We ran EAM (force field) on Pd₃CoFe₂ (P2/m) and found that its Hill shear modulus is 57.61 GPa, its VRH Young's modulus is 156.4 GPa, its Hill-averaged Poisson ratio is 0.357, its speed of sound (longitudinal, polycrystalline) is 5.042 km/s, its v_t (polycrystal) is 2.375 km/s and its Debye temperature from elastic constants is 336.1 K.

When Ca3Cr2O7 (I4/mmm) is calculated with CHGNet 0.3.0 (machine-learned potential) (remark: not the ground state), the Hill shear modulus is 39.64 GPa, the VRH Young's modulus is 107.3 GPa, the elastic tensor component C11 is 146.6 GPa, the elastic tensor component C12 is 95.99 GPa, the elastic tensor component C13 is 112.8 GPa and the elastic tensor component C33 is 181.1 GPa.

When B1 YN is calculated with WC, the Hill shear modulus is 128.2 GPa, the VRH Young's modulus is 307.7 GPa, the elastic tensor component C11 is 347.1 GPa, the elastic tensor component C12 is 83.15 GPa, the elastic tensor component C44 is 125.7 GPa and the Hill-averaged Poisson ratio is 0.200.

When Pt₄TaMg₂Si₃ (P4̄m2) is calculated with PET-OMat-S (machine-learned potential), the Hill shear modulus is 19.55 GPa, the VRH Young's modulus is 56.12 GPa, the elastic tensor component C11 is 155.9 GPa, the elastic tensor component C12 is 122.9 GPa, the elastic tensor component C13 is 141.5 GPa and the elastic tensor component C33 is 229.6 GPa.

We ran SevenNet-0 (machine-learned potential) on Ni₉ScY₂ (R3̄m) and found that its Hill shear modulus is 49.72 GPa, its VRH Young's modulus is 133.6 GPa, its elastic tensor component C11 is 213.8 GPa, its elastic tensor component C12 is 112.1 GPa, its elastic tensor component C13 is 100.2 GPa and its elastic tensor component C33 is 231.8 GPa.

When RuCs₂F₆ (P3̄m1) is calculated with SevenNet-l3i5 (machine-learned potential), the Hill shear modulus is 8.04 GPa, the VRH Young's modulus is 21.32 GPa, the elastic tensor component C11 is 39.21 GPa, the elastic tensor component C12 is 17.34 GPa, the elastic tensor component C13 is 13.14 GPa and the elastic tensor component C33 is 24.82 GPa.

We ran GAM on Cu3PS4 (P-43m) and found that its Hill shear modulus is 26.58 GPa, its VRH Young's modulus is 69.08 GPa, its elastic tensor component C11 is 85.12 GPa, its elastic tensor component C12 is 43.52 GPa and its elastic tensor component C44 is 31.32 GPa.

We ran PET-OMAD-S (machine-learned potential) on VSi (P213) and found that its Hill shear modulus is 66.47 GPa, its VRH Young's modulus is 177.3 GPa, its elastic tensor component C11 is 306.2 GPa, its elastic tensor component C12 is 113.9 GPa, its elastic tensor component C44 is 51.70 GPa and its Hill-averaged Poisson ratio is 0.334.

We ran rVV10 on monoclinic InSe and found that its Hill shear modulus is 15.70 GPa, its VRH Young's modulus is 39.79 GPa, its energy difference ΔE with respect to the P63/mmc phase is 10.81 meV/atom and its Hill-averaged Poisson ratio is 0.267.

When Cd₂Mg₂S₃Se (R3m) is calculated with PET-OMat-S (machine-learned potential), the Hill shear modulus is 17.49 GPa, the VRH Young's modulus is 47.09 GPa, the elastic tensor component C11 is 79.53 GPa, the elastic tensor component C12 is 39.34 GPa, the elastic tensor component C13 is 34.13 GPa and the elastic tensor component C33 is 84.80 GPa.

We ran PET-OMat-S (machine-learned potential) on Pb₂AgAu₂Pd₃ (Amm2) and found that its Hill shear modulus is 12.76 GPa, its VRH Young's modulus is 36.54 GPa, its Hill-averaged Poisson ratio is 0.432, its speed of sound (longitudinal, polycrystalline) is 2.817 km/s, its v_t (polycrystal) is 0.976 km/s and its Debye temperature from elastic constants is 123.5 K.

When LiSrHfNbO6 (F-43m) is calculated with SOGGA11, the Hill shear modulus is 93.92 GPa, the VRH Young's modulus is 237.9 GPa, the elastic tensor component C11 is 362.6 GPa, the elastic tensor component C12 is 73.23 GPa and the elastic tensor component C44 is 69.84 GPa.

When AlBi₂S₄I (C2/m) is calculated with PET-MAD-S 1.6 (machine-learned potential), the Hill shear modulus is 21.39 GPa, the VRH Young's modulus is 53.12 GPa, the Hill-averaged Poisson ratio is 0.241, the speed of sound (longitudinal, polycrystalline) is 3.358 km/s, the v_t (polycrystal) is 1.960 km/s and the Debye temperature from elastic constants is 218.2 K.

We ran PET-MAD-S 1.6 (machine-learned potential) on In4P (P-3m1) and found that its Hill shear modulus is 9.86 GPa, its VRH Young's modulus is 27.49 GPa, its elastic tensor component C11 is 62.00 GPa, its elastic tensor component C12 is 36.25 GPa, its elastic tensor component C13 is 30.21 GPa and its elastic tensor component C33 is 73.82 GPa.

When GaLiSe₂ (P4̄m2) is calculated with PBEsol+D3(BJ), the Hill shear modulus is 16.24 GPa, the VRH Young's modulus is 43.61 GPa, the elastic tensor component C11 is 96.61 GPa, the elastic tensor component C12 is 16.15 GPa and the elastic tensor component C13 is 33.35 GPa.

We ran r²SCAN on SrHfTeO6 (P312) and found that its Hill shear modulus is 47.11 GPa, its VRH Young's modulus is 122.0 GPa, its elastic tensor component C11 is 230.8 GPa, its elastic tensor component C12 is 114.6 GPa and its elastic tensor component C13 is 53.35 GPa.

When Ir₂MoIn (P4/mmm) is calculated with PET-MAD-S 1.6 (machine-learned potential), the Hill shear modulus is 102.0 GPa, the VRH Young's modulus is 262.9 GPa, the elastic tensor component C11 is 364.9 GPa, the elastic tensor component C12 is 111.3 GPa, the elastic tensor component C13 is 141.1 GPa and the elastic tensor component C33 is 352.5 GPa.

We ran PET-OMat-S (machine-learned potential) on KLaSeTe (R3m) and found that its Hill shear modulus is 16.42 GPa, its VRH Young's modulus is 41.11 GPa, its elastic tensor component C11 is 55.88 GPa, its elastic tensor component C12 is 16.70 GPa, its elastic tensor component C13 is 16.62 GPa and its elastic tensor component C33 is 39.66 GPa.

We ran PET-OMat-S (machine-learned potential) on PtCoMnNb (Pmmm) and found that its Hill shear modulus is 94.95 GPa, its VRH Young's modulus is 230.4 GPa, its Hill-averaged Poisson ratio is 0.213, its speed of sound (longitudinal, polycrystalline) is 4.653 km/s, its v_t (polycrystal) is 2.809 km/s and its Debye temperature from elastic constants is 384.9 K.

We ran SevenNet-l3i5 (machine-learned potential) on AlTaNi2 (P4/mmm) and found that its Hill shear modulus is 43.87 GPa, its VRH Young's modulus is 121.7 GPa, its elastic tensor component C11 is 229.1 GPa, its elastic tensor component C12 is 171.5 GPa, its elastic tensor component C13 is 160.9 GPa and its elastic tensor component C33 is 191.0 GPa.

We ran PBEsol on GaInAu₂Te₄ (I4̄2m) and found that its Hill shear modulus is 16.32 GPa, its VRH Young's modulus is 44.34 GPa, its elastic tensor component C11 is 65.71 GPa, its elastic tensor component C12 is 45.35 GPa, its elastic tensor component C13 is 46.03 GPa and its elastic tensor component C33 is 64.23 GPa.

When CdMg₂BN₃ (P6₃/mmc) is calculated with r²SCAN, the Hill shear modulus is 29.23 GPa, the VRH Young's modulus is 80.37 GPa, the elastic tensor component C11 is 149.5 GPa, the elastic tensor component C12 is 110.3 GPa, the elastic tensor component C13 is 49.95 GPa and the elastic tensor component C33 is 245.7 GPa.

We ran PET-OMAD-S (machine-learned potential) on Ti₂Sc₃N₄ (R3̄m) and found that its Hill shear modulus is 85.05 GPa, its VRH Young's modulus is 218.3 GPa, its elastic tensor component C11 is 353.8 GPa, its elastic tensor component C12 is 92.96 GPa, its elastic tensor component C13 is 82.68 GPa and its elastic tensor component C33 is 295.1 GPa.

We ran PET-OMat-S (machine-learned potential) on CdCo₂RhSc₄ (R3̄m) and found that its Hill shear modulus is 37.27 GPa, its VRH Young's modulus is 99.42 GPa, its elastic tensor component C11 is 147.2 GPa, its elastic tensor component C12 is 82.47 GPa, its elastic tensor component C13 is 73.03 GPa and its elastic tensor component C33 is 145.6 GPa.

When Co₅Rh₄ (I4/mmm) is calculated with PET-OMat-S (machine-learned potential), the Hill shear modulus is 104.4 GPa, the VRH Young's modulus is 232.6 GPa, the elastic tensor component C11 is 281.9 GPa, the elastic tensor component C12 is -26.61 GPa, the elastic tensor component C13 is 54.45 GPa and the elastic tensor component C33 is 177.3 GPa.

We ran MACE-MPA-0 (machine-learned potential) on RhFeZr₂ (Cmmm) and found that its Hill shear modulus is 43.38 GPa, its VRH Young's modulus is 117.9 GPa, its Hill-averaged Poisson ratio is 0.359, its speed of sound (longitudinal, polycrystalline) is 4.874 km/s, its v_t (polycrystal) is 2.283 km/s and its Debye temperature from elastic constants is 297.5 K.

We ran MACE-MPA-0 (machine-learned potential) on Hg₂PbZn₃S₆ (P1) (on the lattice of Zn3CdHg2S6) and found that its Hill shear modulus is 11.16 GPa, its VRH Young's modulus is 31.73 GPa, its Hill-averaged Poisson ratio is 0.421, its speed of sound (longitudinal, polycrystalline) is 3.708 km/s, its v_t (polycrystal) is 1.370 km/s and its Debye temperature from elastic constants is 162.4 K.

When SnHf₃S₇Se (P3m1) is calculated with rev-vdW-DF2, the Hill shear modulus is 25.43 GPa, the VRH Young's modulus is 62.12 GPa, the elastic tensor component C11 is 135.9 GPa, the elastic tensor component C12 is 28.22 GPa and the elastic tensor component C13 is 9.76 GPa.

When SrCd2N2 (P-3m1) is calculated with r²SCAN, the Hill shear modulus is 53.98 GPa, the VRH Young's modulus is 136.9 GPa, the elastic tensor component C11 is 176.6 GPa, the elastic tensor component C12 is 59.07 GPa, the elastic tensor component C13 is 69.57 GPa and the elastic tensor component C33 is 138.3 GPa.

We ran PET-OMat-S (machine-learned potential) on Ti2Ir2Co2CdGa (P-4m2) (on the lattice of Ti2Ir2Co2ZnGa) and found that its Hill shear modulus is 63.86 GPa, its VRH Young's modulus is 176.4 GPa, its elastic tensor component C11 is 372.9 GPa, its elastic tensor component C12 is 134.6 GPa, its elastic tensor component C13 is 232.5 GPa and its elastic tensor component C33 is 288.2 GPa.

When In4AlAs2Sb3 (Imm2) is calculated with PET-MAD-S 1.6 (machine-learned potential), the Hill shear modulus is 24.44 GPa, the VRH Young's modulus is 62.95 GPa, the Hill-averaged Poisson ratio is 0.288, the empirically predicted hardness H_V is 3.690 GPa, the speed of sound (longitudinal, polycrystalline) is 3.913 km/s and the v_t (polycrystal) is 2.135 km/s.

When WTa₃S₆ (R3) is calculated with PET-OMAD-S (machine-learned potential), the Hill shear modulus is 81.49 GPa, the VRH Young's modulus is 207.1 GPa, the elastic tensor component C11 is 205.4 GPa, the elastic tensor component C12 is 99.17 GPa, the elastic tensor component C13 is 119.3 GPa and the elastic tensor component C33 is 299.0 GPa.